Relaxed structures from a DFT study of an N dangling bond (backed by two Si) near the interface of Si3N4 on GaN(1-100)

They can include metastable forms and reference structures, such as a clean host or a free molecule. Learned potentials proposed many of the starting structures, and made any amorphous part.

A periodic cell (Ga80H17N150Si50, charge +1), relaxed in r2SCAN:
297
Lattice="12.7344 0 0 0 10.3688 0 -0.7444 -0.0573 24.4299" pbc="T T T"
H 7.713 9.908 0.004
Ga 4.681 2.424 0.451
Ga 10.94 2.443 0.53
Ga 7.783 2.588 0.456
N 4.55 4.468 0.529
N 1.423 9.61 0.614
Ga 1.463 2.53 0.661
N 1.289 4.574 0.694
N 7.686 4.601 0.708
N 10.842 9.691 0.695
N 10.824 4.457 0.757
Ga 1.276 7.69 0.913
Ga 4.55 7.747 0.932
Ga 10.833 7.727 0.945
N 4.732 9.688 0.857
Ga 7.711 7.711 0.978
N 7.768 9.649 0.989
N 9.338 1.947 1.546
Ga 12.54 10.335 1.519
N 3.093 1.928 1.601
N 12.542 1.92 1.559
N 6.25 1.986 1.582
Ga 2.947 5.133 1.577
Ga 3.03 10.338 1.639
Ga 9.355 0.01 1.741
Ga 6.096 5.122 1.69
Ga 9.274 5.132 1.746
Ga 12.442 5.141 1.696
Ga 6.217 0.051 1.798
N 2.91 7.084 1.757
N 6.096 7.058 1.844
N 9.28 7.071 1.889
N 12.416 7.1 1.854
Ga 12.524 2.539 3.435
Ga 3.026 2.557 3.445
Ga 9.341 2.552 3.445
N 2.971 4.51 3.444
N 12.532 9.716 3.424
Ga 6.182 2.566 3.455
N 6.127 4.504 3.517
N 12.494 4.489 3.518
N 2.982 9.695 3.476
N 9.306 4.49 3.556
Ga 2.939 7.732 3.571
Ga 6.126 7.745 3.624
Ga 12.482 7.758 3.623
N 6.168 9.707 3.592
N 9.358 9.709 3.559
Ga 9.312 7.747 3.654
N 1.404 1.929 4.372
N 4.594 1.925 4.416
N 7.763 1.926 4.415
N 10.939 1.923 4.395
Ga 1.374 5.138 4.404
Ga 4.534 5.149 4.432
Ga 1.383 10.346 4.378
Ga 4.556 10.344 4.444
Ga 10.968 10.344 4.419
Ga 7.716 5.148 4.462
Ga 10.912 5.138 4.46
N 1.355 7.095 4.488
N 4.522 7.102 4.503
N 7.71 7.097 4.533
N 10.905 7.093 4.537
Ga 7.763 10.348 4.47
Ga 1.397 2.558 6.232
N 1.391 9.698 6.229
Ga 4.58 2.564 6.262
Ga 7.754 2.558 6.267
Ga 10.942 2.55 6.254
N 1.388 4.509 6.259
N 4.555 4.514 6.278
N 7.726 4.504 6.297
N 10.918 4.499 6.3
Ga 1.371 7.739 6.303
Ga 4.543 7.746 6.322
Ga 7.722 7.74 6.34
Ga 10.914 7.735 6.342
N 4.556 9.701 6.279
N 7.757 9.694 6.288
N 10.963 9.693 6.264
N -0.188 1.917 7.187
N 2.982 1.93 7.194
N 6.164 1.928 7.218
N 9.353 1.915 7.197
Ga -0.207 5.135 7.19
Ga 6.141 5.148 7.22
Ga 9.318 5.131 7.219
Ga 2.97 5.15 7.206
N -0.218 7.09 7.225
N 2.953 7.104 7.234
N 9.311 7.083 7.243
Ga -0.178 10.333 7.173
Ga 2.964 10.344 7.177
Ga 6.159 10.344 7.172
Ga 9.36 10.332 7.157
N 6.13 7.102 7.252
Ga -0.174 2.544 9.036
Ga 9.354 2.541 9.044
Ga 2.997 2.582 9.034
N -0.199 4.492 9.034
Ga -0.231 7.729 9.039
N -0.154 9.686 9.016
N 2.985 9.708 9.018
N 6.173 9.707 8.996
N 9.361 9.668 8.971
Ga 6.172 2.573 9.067
N 2.989 4.529 9.061
N 6.149 4.516 9.064
N 9.302 4.486 9.068
Ga 9.292 7.714 9.06
Ga 2.957 7.752 9.05
Ga 6.134 7.751 9.074
Ga 4.588 0.02 9.885
Ga 10.92 5.09 9.94
N 10.892 7.041 9.932
Ga 7.785 10.324 9.872
Ga 10.956 10.3 9.858
N 1.429 1.923 10.001
N 7.775 1.915 10.008
N 10.966 1.883 9.967
N 4.568 1.977 10.023
Ga 1.384 5.143 9.963
Ga 7.715 5.125 10.032
Ga 4.583 5.16 10.016
N 1.352 7.103 9.965
N 4.538 7.114 9.991
N 7.705 7.079 10.035
Ga 1.426 10.337 9.976
N 10.991 9.595 11.633
Ga 10.824 7.648 11.734
N 7.828 9.63 11.66
N 4.659 9.759 11.668
Ga 11.01 2.484 11.812
Ga 1.476 2.564 11.834
N 10.929 4.424 11.764
N 1.397 4.514 11.801
Ga 1.29 7.762 11.762
Ga 4.486 7.802 11.784
N 1.477 9.717 11.848
Ga 7.805 2.559 11.86
Ga 4.582 2.652 11.882
N 7.655 4.505 11.9
N 4.611 4.601 11.889
Ga 7.644 7.701 11.873
Ga 6.285 0.01 12.544
Ga 9.437 10.148 12.555
N 6.191 1.923 12.681
Ga -0.229 5.079 12.735
N -0.341 7.091 12.686
N 2.847 7.132 12.728
Ga -0.183 10.314 12.653
N 9.421 1.71 12.787
N -0.075 1.9 12.775
Ga 9.329 4.887 12.77
Ga 2.949 5.186 12.771
N 9.264 6.869 12.796
Ga 3.18 10.332 12.786
N 6.009 7.313 12.928
N 3.047 1.923 12.981
Ga 6.119 5.252 13.046
H 6.191 2.123 13.684
H 11.971 9.773 13.987
N 3.916 9.155 14.192
Si 12.262 7.862 14.276
Si 2.671 8.013 14.261
Si 5.521 8.477 14.349
N 9.336 9.117 14.264
N 6.646 9.763 14.301
N 9.29 3.829 14.369
N -0.256 4.164 14.373
N 3.169 4.345 14.41
Si 9.632 2.155 14.506
Si -0.067 2.482 14.482
Si 9.224 7.344 14.483
Si 2.922 2.66 14.644
N 1.077 8.567 14.637
N 10.611 8.255 14.927
N 6.014 4.957 14.997
N 11.225 1.806 15.111
Si 8.064 9.969 15.232
N 1.411 2.188 15.399
N -0.191 6.62 15.445
Si 4.467 4.399 15.525
N 8.383 6.223 15.502
N 8.685 1.161 15.64
H 11.277 0.96 15.668
N 2.74 7.065 15.677
N 4.281 2.631 15.794
Si -0.467 5.003 15.826
N 5.54 7.533 15.765
Si 9.131 4.587 15.873
Si 6.708 6.248 16.07
Si 1.132 7.495 16.059
H 7.259 3.448 16.509
N 10.701 4.835 16.515
N 7.836 8.931 16.533
H 6.844 8.715 16.629
Si 4.1 7.086 16.667
N 2.215 0.125 16.89
N 8.205 3.481 16.886
H 1.554 4.964 17.044
N 4.24 5.355 16.977
Si 1.614 1.771 17.137
N 0.585 4.684 17.187
Si 8.655 1.832 17.326
Si 4.416 2.233 17.468
N 0.781 8.039 17.582
H 9.934 9.749 17.701
N 6.604 6.221 17.898
Si 1.031 9.733 17.857
N 12.044 9.988 17.931
N 4.774 0.592 18.017
N 3.803 8.093 18.042
Si 8.555 9.414 18
N 2.843 2.543 18.122
Si 10.803 5.375 18.114
Si 3.417 9.843 18.087
N 0.222 2.076 18.221
N 5.611 3.283 18.228
N 7.716 0.601 18.274
N 10.089 2.118 18.286
Si 5.345 5.079 18.253
N 10.86 7.057 18.326
Si 12.049 8.23 18.456
Si 11.51 1.082 18.711
Si 0.354 3.79 18.666
H 2.32 6.199 18.844
Si 6.185 0.25 19.032
N 9.288 5.134 18.98
N 8.414 8.054 19.018
N 11.552 4.257 19.21
N 2.085 9.866 19.236
Si 6.809 7.48 19.308
Si 9.951 3.537 19.416
Si 9.513 6.835 19.429
Si 3.398 7.007 19.401
N 5.989 8.981 19.413
N 4.753 5.867 19.699
Si 2.737 2.912 19.845
Si 5.784 2.77 19.904
N 1.554 4.206 19.883
H 7.496 4.354 19.889
N -0.165 8.385 20.064
H 5.284 8.92 20.145
N 11.043 0.473 20.358
N 6.009 1.171 20.5
N 4.3 3.279 20.486
Si 1.469 8.938 20.511
N 6.945 3.841 20.583
N 2.811 7.842 20.801
N 9.442 2.841 20.931
H 12.069 3.367 20.943
N 2.088 1.834 20.979
N 9.963 6.872 21.038
N 6.848 7.205 21.031
Si 4.77 4.806 21.113
H 10.688 6.176 21.242
Si 11.861 9.515 21.165
H 2.742 1.149 21.335
H 7.011 6.253 21.32
Si 1.732 5.003 21.449
N -0.647 2.549 21.541
Si 10.613 1.72 21.557
N 0.684 9.789 21.802
Si 8.015 3.241 21.88
N 3.337 5.222 21.869
Si 0.944 2.335 22.146
Si 5.881 1.009 22.3
N 1.143 6.409 22.346
Si 9.774 7.827 22.405
H 11.551 3.907 22.471
Si 2.61 7.461 22.499
Si 6.923 8.262 22.459
N 10.968 9.063 22.53
N 1.201 3.935 22.644
N 5.565 4.846 22.689
N 8.501 9.031 22.651
N 5.73 9.586 22.67
N 7.113 2.103 22.903
N 8.434 4.609 22.861
N 11.438 4.852 22.861
N 2.68 9.191 23.101
N 10.135 1.327 23.195
N 4.423 1.26 23.302
Si 0.318 5.208 23.422
Si 4.055 5.292 23.43
Si 9.824 10.026 23.388
Si 1.206 10.087 23.379
Si 6.978 5.331 23.535
Si 4.176 9.926 23.532
N 1.011 1.398 23.555
Si 9.941 5.16 23.587
N 3.727 6.925 23.68
N 6.881 7.028 23.665
N 9.885 6.823 23.75
H 0.012 6.805 24.095

A periodic cell (Ga80H17N150Si50, net moment 1 μB), relaxed in r2SCAN:
297
Lattice="12.7344 0 0 0 10.3688 0 -0.7444 -0.0573 24.4299" pbc="T T T"
H 7.716 9.916 0
Ga 4.677 2.428 0.451
Ga 10.937 2.449 0.534
Ga 7.78 2.592 0.457
N 4.546 4.473 0.522
N 1.419 9.612 0.606
Ga 1.46 2.533 0.663
N 1.285 4.578 0.688
N 7.681 4.607 0.702
N 10.837 9.696 0.692
N 10.82 4.463 0.752
Ga 1.273 7.694 0.917
Ga 10.83 7.732 0.947
Ga 4.548 7.751 0.932
N 4.73 9.692 0.85
Ga 7.709 7.717 0.977
N 7.766 9.655 0.984
N 9.334 1.952 1.541
Ga 12.537 10.338 1.521
N 3.09 1.931 1.596
N 12.539 1.923 1.555
N 6.247 1.99 1.576
Ga 2.944 5.134 1.578
Ga 3.028 10.34 1.64
Ga 9.352 0.015 1.744
Ga 6.094 5.126 1.69
Ga 9.27 5.136 1.747
Ga 12.439 5.143 1.697
Ga 6.215 0.054 1.796
N 2.909 7.086 1.752
N 6.096 7.062 1.839
N 9.277 7.075 1.886
N 12.413 7.103 1.851
Ga 12.526 2.538 3.438
Ga 3.027 2.556 3.446
Ga 9.341 2.553 3.448
N 2.974 4.509 3.44
N 12.532 9.715 3.421
Ga 6.184 2.566 3.456
N 6.13 4.504 3.511
N 12.495 4.489 3.514
N 2.985 9.694 3.473
N 9.307 4.491 3.552
Ga 2.943 7.731 3.572
Ga 6.13 7.746 3.623
Ga 12.482 7.758 3.625
N 6.171 9.707 3.586
N 9.359 9.71 3.557
Ga 9.312 7.748 3.656
N 1.405 1.927 4.368
N 4.597 1.924 4.412
N 7.764 1.926 4.413
N 10.94 1.921 4.392
Ga 1.377 5.135 4.404
Ga 4.54 5.147 4.433
Ga 1.384 10.344 4.379
Ga 4.561 10.343 4.445
Ga 10.968 10.343 4.422
Ga 7.718 5.146 4.466
Ga 10.914 5.136 4.462
N 1.358 7.092 4.48
N 4.529 7.1 4.497
N 7.712 7.096 4.532
N 10.906 7.091 4.534
Ga 7.765 10.348 4.473
Ga 1.401 2.552 6.233
N 1.395 9.693 6.228
Ga 10.945 2.546 6.257
Ga 4.588 2.559 6.264
Ga 7.759 2.555 6.271
N 1.395 4.503 6.255
N 4.569 4.51 6.276
N 7.734 4.501 6.296
N 10.923 4.494 6.298
Ga 1.379 7.734 6.299
Ga 4.561 7.742 6.32
Ga 7.729 7.738 6.344
Ga 10.916 7.731 6.342
N 4.568 9.697 6.276
N 7.76 9.691 6.287
N 10.963 9.689 6.263
N -0.184 1.91 7.186
N 2.988 1.924 7.19
N 6.171 1.925 7.221
N 9.357 1.911 7.2
Ga -0.201 5.127 7.188
Ga 2.981 5.142 7.201
Ga 6.153 5.145 7.228
Ga 9.324 5.128 7.225
N -0.211 7.082 7.213
N 2.968 7.095 7.216
N 9.316 7.08 7.245
Ga -0.178 10.326 7.175
Ga 2.974 10.34 7.17
Ga 6.167 10.34 7.184
Ga 9.36 10.328 7.164
N 6.143 7.099 7.263
Ga -0.172 2.532 9.039
Ga 3.011 2.572 9.034
N -0.191 4.48 9.033
Ga -0.221 7.719 9.026
Ga 2.989 7.741 9.028
N -0.16 9.677 9.022
N 2.999 9.698 9.01
N 6.183 9.704 9.007
N 9.354 9.663 8.977
Ga 9.355 2.539 9.051
Ga 6.186 2.569 9.074
N 3.009 4.518 9.057
N 6.171 4.514 9.072
N 9.311 4.484 9.073
Ga 6.164 7.748 9.094
Ga 9.295 7.708 9.068
Ga 4.596 0.014 9.891
Ga 1.401 5.119 9.949
Ga 10.93 5.077 9.943
N 10.908 7.031 9.919
N 1.382 7.078 9.916
Ga 1.438 10.328 9.948
Ga 7.789 10.322 9.904
Ga 10.938 10.298 9.86
N 1.437 1.909 10
N 7.784 1.916 10.022
N 10.97 1.878 9.977
N 4.577 1.97 10.024
Ga 4.603 5.154 10.016
N 4.556 7.108 9.992
Ga 7.733 5.132 10.055
N 7.729 7.084 10.079
N 10.953 9.601 11.646
Ga 10.833 7.635 11.712
Ga 1.361 7.738 11.688
N 7.82 9.637 11.689
N 4.649 9.755 11.677
Ga 1.494 2.538 11.834
Ga 10.984 2.468 11.825
N 10.943 4.412 11.775
N 1.415 4.486 11.797
Ga 4.526 7.796 11.784
N 1.487 9.694 11.831
Ga 7.824 2.571 11.876
Ga 4.596 2.65 11.878
N 7.69 4.527 11.927
N 4.641 4.6 11.89
Ga 7.699 7.709 11.948
Ga -0.191 10.307 12.533
Ga 6.273 0.018 12.56
N -0.26 7.072 12.598
N 6.2 1.937 12.677
Ga -0.209 5.055 12.713
N 2.868 7.099 12.718
Ga 9.402 10.102 12.671
N 9.42 1.695 12.816
N -0.072 1.854 12.792
Ga 9.361 4.925 12.809
Ga 2.978 5.157 12.752
Ga 3.179 10.319 12.801
N 9.373 6.902 12.866
N 3.054 1.911 12.996
N 6.026 7.332 12.954
Ga 6.15 5.27 13.063
H 6.193 2.124 13.683
H 11.854 9.472 13.818
Si -0.363 7.987 14.055
N 3.865 9.128 14.206
Si 2.678 7.95 14.251
N 9.195 9.124 14.344
N 9.299 3.836 14.393
N -0.239 4.142 14.369
N 3.206 4.342 14.406
Si 5.484 8.503 14.366
N 6.491 9.861 14.358
Si 9.606 2.148 14.528
Si -0.063 2.448 14.489
Si 2.942 2.661 14.647
Si 9.464 7.442 14.586
N 1.108 8.57 14.625
N 6.061 4.977 15.027
N 11.221 1.774 15.112
N 11.166 7.562 15.188
Si 7.974 9.951 15.216
N 1.421 2.197 15.407
N -0.352 6.612 15.447
Si 4.508 4.399 15.524
N 8.451 6.293 15.539
N 8.627 1.174 15.65
H 11.258 0.958 15.713
N 2.648 6.998 15.681
N 4.297 2.632 15.799
Si 12.225 4.929 15.829
N 5.474 7.516 15.75
Si 9.108 4.622 15.879
Si 1.062 7.52 16.048
Si 6.754 6.326 16.07
H 7.248 3.478 16.508
N 10.688 4.812 16.542
N 7.658 8.971 16.57
Si 4.049 7.056 16.65
H 6.655 8.91 16.721
N 2.188 0.126 16.887
N 8.187 3.51 16.9
H 1.56 4.917 16.991
N 4.222 5.34 16.979
Si 1.608 1.778 17.139
N 0.582 4.69 17.169
Si 8.623 1.849 17.316
Si 4.413 2.239 17.47
N 0.719 8.06 17.559
H 9.87 9.724 17.599
N 6.593 6.252 17.903
Si 0.998 9.749 17.859
N 12.009 10.009 17.931
N 4.753 0.593 18.019
N 3.763 8.087 18.019
Si 8.496 9.429 17.977
N 2.835 2.547 18.122
Si 10.784 5.383 18.128
Si 3.395 9.84 18.076
N 0.21 2.087 18.218
N 5.603 3.292 18.234
Si 5.343 5.094 18.243
N 7.7 0.629 18.302
N 10.07 2.132 18.283
N 10.835 7.065 18.327
Si 12.003 8.256 18.456
Si 11.485 1.102 18.71
Si 0.345 3.801 18.664
H 2.294 6.205 18.841
Si 6.164 0.262 19.039
N 9.275 5.143 18.993
N 8.4 8.076 19.017
N 11.546 4.268 19.213
N 2.06 9.862 19.227
Si 6.794 7.496 19.301
Si 9.936 3.543 19.415
Si 9.487 6.85 19.43
Si 3.379 7.011 19.391
N 5.961 8.99 19.413
N 4.734 5.875 19.691
Si 2.729 2.921 19.843
Si 5.773 2.781 19.907
N 1.546 4.214 19.877
H 7.489 4.357 19.884
N -0.187 8.398 20.056
H 5.277 8.929 20.165
N 11.029 0.484 20.357
N 5.984 1.181 20.504
N 4.288 3.292 20.488
Si 1.451 8.94 20.509
N 6.939 3.848 20.581
N 2.796 7.848 20.792
N 9.434 2.85 20.932
H 12.059 3.374 20.941
N 2.081 1.841 20.977
N 9.945 6.883 21.037
N 6.834 7.218 21.025
Si 4.758 4.821 21.108
H 10.662 6.18 21.24
Si 11.847 9.527 21.165
H 2.745 1.173 21.347
H 7.011 6.266 21.312
Si 1.722 5.014 21.446
N -0.655 2.555 21.537
Si 10.603 1.728 21.558
N 0.672 9.792 21.799
Si 8.006 3.25 21.88
N 3.326 5.236 21.866
Si 0.935 2.343 22.144
Si 5.87 1.018 22.3
N 1.133 6.42 22.339
Si 9.763 7.836 22.406
H 11.543 3.917 22.469
Si 2.604 7.467 22.494
Si 6.914 8.27 22.457
N 10.957 9.071 22.528
N 1.191 3.945 22.637
N 5.558 4.858 22.681
N 8.491 9.039 22.65
N 5.722 9.593 22.665
N 7.104 2.111 22.899
N 8.428 4.619 22.855
N 11.43 4.864 22.854
N 2.674 9.199 23.09
N 10.127 1.333 23.192
N 4.412 1.266 23.296
Si 0.31 5.218 23.423
Si 4.049 5.301 23.428
Si 9.816 10.034 23.39
Si 1.2 10.092 23.376
N 1.005 1.404 23.55
Si 6.97 5.338 23.531
Si 4.169 9.931 23.529
Si 9.934 5.167 23.586
N 9.879 6.83 23.749
N 3.722 6.935 23.675
N 6.876 7.035 23.66
H 0.006 6.8 24.098

A periodic cell (Ga80H17N150Si50, charge +1), relaxed in HSE06:
297
Lattice="12.7344 0 0 0 10.3688 0 -0.7444 -0.0573 24.4299" pbc="T T T"
H 7.714 9.906 0.002
Ga 4.68 2.426 0.453
Ga 10.937 2.445 0.531
Ga 7.781 2.595 0.455
N 4.552 4.474 0.522
N 1.427 9.617 0.613
Ga 1.464 2.532 0.657
N 1.293 4.58 0.688
N 7.685 4.608 0.701
N 10.843 9.697 0.694
N 10.825 4.461 0.751
Ga 1.282 7.693 0.912
Ga 10.835 7.732 0.939
Ga 4.552 7.752 0.929
N 4.729 9.692 0.852
Ga 7.714 7.713 0.974
N 7.768 9.651 0.986
N 9.335 1.951 1.546
Ga 12.542 10.339 1.517
N 3.092 1.932 1.599
N 12.543 1.924 1.556
N 6.25 1.99 1.581
Ga 2.951 5.137 1.574
Ga 3.03 10.341 1.637
Ga 9.354 0.013 1.74
Ga 6.099 5.128 1.684
Ga 9.276 5.138 1.74
Ga 12.444 5.146 1.688
Ga 6.217 0.053 1.791
N 2.914 7.088 1.757
N 6.098 7.063 1.84
N 12.419 7.105 1.848
N 9.283 7.075 1.885
Ga 12.528 2.54 3.434
Ga 3.029 2.558 3.445
Ga 9.344 2.554 3.445
N 2.978 4.512 3.442
N 12.535 9.718 3.424
Ga 6.187 2.568 3.455
N 6.134 4.507 3.511
N 9.311 4.494 3.55
N 12.499 4.492 3.511
N 2.987 9.698 3.476
Ga 2.947 7.733 3.571
Ga 6.134 7.747 3.62
Ga 12.486 7.758 3.618
N 6.173 9.711 3.587
N 9.362 9.713 3.558
Ga 9.316 7.749 3.651
N 1.407 1.93 4.372
N 4.598 1.928 4.416
N 7.767 1.929 4.417
N 10.943 1.925 4.395
Ga 1.38 5.137 4.4
Ga 4.544 5.149 4.431
Ga 1.387 10.345 4.378
Ga 4.564 10.345 4.443
Ga 10.971 10.344 4.42
Ga 7.723 5.148 4.462
Ga 10.918 5.138 4.457
N 1.361 7.096 4.482
N 4.533 7.103 4.501
N 7.716 7.099 4.533
N 10.91 7.094 4.534
Ga 7.767 10.349 4.47
Ga 1.403 2.555 6.233
N 1.396 9.697 6.232
Ga 10.947 2.549 6.255
Ga 4.591 2.562 6.263
Ga 7.761 2.558 6.27
N 1.397 4.507 6.257
N 4.571 4.514 6.277
N 7.737 4.505 6.297
N 10.926 4.498 6.298
Ga 1.382 7.736 6.297
Ga 4.564 7.744 6.32
Ga 7.732 7.74 6.342
Ga 10.919 7.733 6.34
N 4.57 9.701 6.278
N 7.763 9.695 6.289
N 10.965 9.694 6.265
N -0.182 1.914 7.19
N 2.989 1.928 7.192
N 6.173 1.929 7.223
N 9.36 1.915 7.202
Ga -0.199 5.131 7.187
Ga 2.983 5.145 7.2
Ga 6.156 5.148 7.227
Ga 9.327 5.13 7.224
N -0.209 7.087 7.215
N 2.971 7.099 7.218
N 9.319 7.084 7.247
Ga -0.176 10.329 7.175
Ga 2.976 10.341 7.17
Ga 6.169 10.342 7.183
Ga 9.363 10.33 7.164
N 6.146 7.104 7.265
Ga -0.171 2.536 9.041
Ga 3.011 2.574 9.034
N -0.189 4.484 9.033
Ga -0.219 7.722 9.027
Ga 2.991 7.742 9.028
N -0.159 9.682 9.024
N 3 9.701 9.01
N 6.186 9.708 9.007
N 9.358 9.667 8.978
Ga 9.357 2.542 9.051
Ga 6.188 2.572 9.075
N 3.01 4.521 9.056
N 6.173 4.518 9.072
N 9.314 4.487 9.073
Ga 9.297 7.711 9.068
Ga 6.166 7.751 9.096
Ga 4.598 0.014 9.892
Ga 10.932 5.08 9.946
N 10.909 7.037 9.921
N 1.384 7.083 9.918
Ga 1.44 10.329 9.948
Ga 7.792 10.324 9.905
Ga 10.94 10.3 9.866
N 1.437 1.911 10.002
N 7.786 1.921 10.021
N 10.972 1.882 9.978
N 4.577 1.972 10.023
Ga 1.402 5.122 9.95
Ga 4.604 5.156 10.016
N 4.558 7.111 9.994
Ga 7.734 5.134 10.056
N 7.732 7.087 10.079
N 10.958 9.604 11.65
Ga 10.836 7.636 11.716
Ga 1.365 7.737 11.693
N 7.824 9.638 11.686
N 4.651 9.755 11.675
Ga 1.49 2.536 11.839
Ga 10.984 2.471 11.83
N 10.943 4.413 11.774
N 1.416 4.484 11.794
Ga 4.526 7.797 11.789
N 1.487 9.695 11.829
Ga 4.599 2.646 11.882
Ga 7.822 2.569 11.88
N 7.69 4.526 11.926
N 4.641 4.595 11.885
Ga 7.704 7.712 11.952
Ga -0.187 10.304 12.541
Ga 6.275 0.01 12.562
N -0.256 7.066 12.59
N 6.201 1.93 12.674
Ga -0.208 5.05 12.716
N 2.871 7.095 12.714
Ga 9.404 10.102 12.676
N 9.418 1.701 12.809
N -0.074 1.853 12.789
Ga 9.359 4.926 12.815
Ga 2.98 5.153 12.753
Ga 3.182 10.315 12.799
N 9.373 6.905 12.859
N 6.03 7.325 12.945
N 3.052 1.911 12.989
Ga 6.147 5.267 13.065
H 6.194 2.114 13.677
H 11.842 9.464 13.82
Si -0.359 7.981 14.045
N 3.868 9.118 14.188
Si 2.679 7.941 14.251
N 9.201 9.118 14.337
N 9.299 3.833 14.39
N -0.241 4.143 14.37
N 3.211 4.337 14.4
Si 5.487 8.494 14.36
N 6.497 9.848 14.351
Si 9.604 2.147 14.528
Si -0.065 2.45 14.489
Si 9.47 7.437 14.587
N 1.108 8.56 14.615
Si 2.938 2.663 14.65
N 6.055 4.976 15.018
N 11.22 1.767 15.096
N 11.178 7.526 15.164
Si 7.981 9.942 15.213
N 1.418 2.193 15.402
N -0.368 6.614 15.45
Si 4.506 4.399 15.526
N 8.446 6.286 15.525
N 8.631 1.165 15.643
H 11.254 0.969 15.717
N 2.643 7 15.683
N 5.468 7.511 15.742
N 4.288 2.635 15.802
Si 12.217 4.927 15.833
Si 9.102 4.617 15.879
Si 1.054 7.522 16.049
Si 6.748 6.323 16.065
H 7.241 3.477 16.527
N 10.68 4.812 16.541
N 7.664 8.959 16.561
Si 4.047 7.057 16.653
H 6.661 8.892 16.703
N 2.175 0.126 16.898
N 8.189 3.498 16.894
H 1.542 4.924 17.004
N 4.223 5.342 16.976
Si 1.602 1.776 17.142
N 0.568 4.685 17.172
Si 8.621 1.837 17.312
Si 4.401 2.244 17.476
N 0.708 8.063 17.558
H 9.863 9.726 17.615
N 6.588 6.251 17.891
Si 0.989 9.749 17.873
N 12 10.005 17.94
N 4.739 0.602 18.027
N 3.758 8.09 18.016
Si 8.485 9.422 17.978
N 2.822 2.553 18.12
Si 10.782 5.376 18.132
Si 3.386 9.843 18.082
N 0.205 2.08 18.218
N 5.596 3.294 18.234
Si 5.344 5.095 18.242
N 7.687 0.623 18.288
N 10.061 2.121 18.286
N 10.832 7.058 18.338
Si 11.995 8.255 18.462
Si 11.479 1.098 18.717
Si 0.337 3.792 18.665
H 2.318 6.184 18.842
Si 6.154 0.265 19.036
N 9.273 5.136 18.993
N 8.387 8.066 19.013
N 11.536 4.253 19.211
N 2.057 9.857 19.232
Si 6.779 7.494 19.3
Si 9.928 3.533 19.414
Si 9.477 6.843 19.431
Si 3.387 7.013 19.39
N 5.949 8.992 19.404
N 4.76 5.891 19.692
Si 2.719 2.926 19.841
Si 5.762 2.781 19.908
N 1.536 4.217 19.879
H 7.48 4.354 19.891
N -0.189 8.405 20.059
H 5.294 8.936 20.18
N 11.036 0.494 20.365
N 5.98 1.183 20.506
N 4.279 3.304 20.481
Si 1.448 8.933 20.512
N 6.926 3.85 20.587
N 2.791 7.842 20.79
N 9.424 2.844 20.933
H 12.055 3.363 20.935
N 2.071 1.842 20.97
N 9.935 6.882 21.038
N 6.832 7.234 21.028
Si 4.766 4.826 21.104
H 10.653 6.182 21.242
Si 11.848 9.533 21.167
H 2.726 1.162 21.328
H 6.941 6.278 21.322
Si 1.728 5.011 21.446
Si 10.598 1.732 21.565
N 12.071 2.564 21.558
N 0.673 9.783 21.806
Si 7.998 3.248 21.881
N 3.333 5.254 21.859
Si 0.933 2.341 22.142
Si 5.869 1.019 22.305
N 1.14 6.41 22.347
Si 9.756 7.836 22.405
H 11.555 3.928 22.463
Si 2.609 7.454 22.488
Si 6.916 8.275 22.461
N 10.948 9.074 22.522
N 1.203 3.94 22.639
N 5.56 4.862 22.679
N 8.491 9.04 22.665
N 5.727 9.6 22.675
N 7.099 2.113 22.906
N 8.431 4.612 22.86
N 11.44 4.868 22.863
N 2.678 9.191 23.091
N 10.12 1.333 23.2
N 4.414 1.264 23.305
Si 0.32 5.21 23.421
Si 4.053 5.303 23.425
Si 9.815 10.032 23.39
Si 1.209 10.089 23.377
N 1.013 1.401 23.549
Si 6.976 5.338 23.528
Si 4.17 9.93 23.531
Si 9.939 5.167 23.583
N 9.875 6.828 23.747
N 3.723 6.933 23.678
N 6.876 7.034 23.659
H 0.009 6.819 24.086
